First-principles data

Calculations on defect complex of an oxygen vacancy and an added sulfur atom near the a-ZrO2/a-Al2O3 heterointerface (0.1 Å into the a-Al2O3 from interface 1) with HSE06 (remark: one site in one model; the defect moves or rebonds away from this site; this method missed its lab check) yield an isotropic S-33 hyperfine coupling of the atom with the most spin (charge state +5) of 41.2 MHz.